First-principles data

Calculations on the band of the rock of NH2 bonded to Si (4 modes per cell) at the reacting site after the step Mo(CO)6 → Mo(CO)5* + CO on (0001)-oriented β-Si3N4 with 6.0 NH2 and 6.0 NH surface species per nm² (1.5 nm² cell) with DFT (PBEsol) (remark: such values missed their lab check in r2SCAN+rVV10; the product may have lower forms) yield a mean harmonic wavenumber weighted by IR intensity of 851 cm^-1. Calculations on the band of the symmetric C-H stretch of CH2 bonded to C and Zn (one mode per cell) at the reacting site after the step Hf-O-H* + ZnEt2 → Hf-O-ZnEt* + C2H6 (earlier: HfCl4 binds at O-H and loses Cl as HCl, then H2O replaces the grafted group's Cl with OH, releasing HCl (three times)) on α-cristobalite SiO2(101) with 4.9 single silanols per nm² (1.6 nm² cell) with rev-vdW-DF2 (remark: such values missed their lab check in r2SCAN+rVV10; the product may have lower forms) yield a wave number (harmonic) of 2943 cm^-1.